## tetragonal zirconium molybdenum ruthenium nitride ZrMoRu$_{2}$N$_{2}$ [P4mm, no. 99]
DFT (PBE) results
N(E) within ~0.2 eV of E$_{F}$: 0.783 states/eV per atom

## monoclinic ordered Au$_{2}$In$_{0.5}$Ga$_{0.5}$ [C2, no. 5], using the Au$_{4}$InSn cell parameters
DFT (PBE) results
remark: doubtful: this method may have relaxed the cell to another structure than the given one
N(E) within ~0.2 eV of E$_{F}$: 0.375 states/eV per atom